Calculated properties

HeCoF3 in I4/mcm, transition: Néel by PBE+U linear response, Monte Carlo => AFM transition temperature T_N from linear-response Jij 521 K
lithium aluminum hexafluoride in P21/c by DFT (r2SCAN) => net spin moment 0.00 μ_B/atom
Li2B3C3 in P63/mcm by DFT (PBE) => calculated bandgap 0.00 eV
AgO2Rb in Pmmm by hybrid DFT (HSE06) => calculated bandgap 2.32 eV
antiperovskite BPbSc3 by DFT (r2SCAN) => shear modulus μ 72 GPa, Young's modulus (Y) 168 GPa
Cl6Cs2LuNa in P-3m1 by r²SCAN+rVV10 => ρ 3.74 g/cm3, formation energy ΔEcp relative to the most competing phases 40 meV atom⁻¹, cohesive energy 4.00 eV/atom
La6CoBi2 in P4/mnc by DFT (r2SCAN) => ρ 7.64 g/cm3, cohesive energy 4.21 eV/atom, DOS at EF 0.71 per eV per atom
NiAs-type NiPb by DFT (r2SCAN) => ρ 11.83 g/cm3, formation energy ΔEcp relative to the most competing phases 72 meV atom⁻¹, cohesive energy 3.66 eV/atom, DOS at EF 0.52 per eV per atom
sodium orthophosphate in I-42m by hybrid DFT (HSE06) => calculated minimum direct band gap 5.82 eV, ρ 2.50 g/cm3, formation energy ΔEcp relative to the most competing phases 23 meV atom⁻¹
palladium(IV) fluoride in Fdd2 by r²SCAN+rVV10 => calculated bandgap 1.30 eV
AgCl2Cs in Pa-3 by DFT (r2SCAN) => ρ 3.40 g/cm3, cohesive energy 2.93 eV/atom
Al3CTa5 in P63/mcm by DFT (r2SCAN) => enthalpy of formation -0.41 eV/atom
ordered RuAs0.5P1.5 in Pm by DFT (r2SCAN) => K0 189 GPa
RhSi2SrTc in I-4m2 by DFT (PBEsol) => enthalpy of formation -0.71 eV/atom
Br4Na2Pb in Fd-3m by r²SCAN+rVV10 => cell volume per atom 33.2 Å^3/atom
Li2CrCl4 in Cmmm by r²SCAN+U => net spin moment 0.00 μ_B/atom